Calculated properties

With PBEsol, we obtain for tetragonal Al1 Fe1 Rh2 [P4/mmm] (remark: without LO-TO splitting) an ω_max(Γ) of 351 cm^-1.